Q: What does r2SCAN+rVV10 on rescaled rev-vdW-DF2 geometries give for In in place of one Al atom 4.9 Å below the Al/Sc-terminated Al3Sc(111) surface (remark: the same calculation in rev-vdW-DF2 missed its lab check on pure metals)?
A: The energy change on replacing one aluminum atom with indium drawn from gaseous InH₃ less 3/2 H₂, the removed atom going to solid aluminum is -1.72 eV.

Task: estimate the r2SCAN + dilute-defect thermodynamics result for Ni5Al3 (Cmmm) (0.2 at.% excess Al, with the a axis shorter than b) (remark: this method missed its lab check on diffusion in compounds).
Answer: effective diffusion activation energy, Al vacancy mechanism, c direction, 300 °C, including vacancy formation and migration 3.23 eV, effective diffusion activation energy, Ni vacancy mechanism, c direction, 300 °C, including vacancy formation and migration 2.85 eV, Q_eff ∥ c (300 °C, Al antisite-vacancy pair, formation + migration) 2.87 eV and apparent activation energy for diffusion parallel to c by the Ni interstitial mechanism at 300 °C, formation and migration energies combined 4.42 eV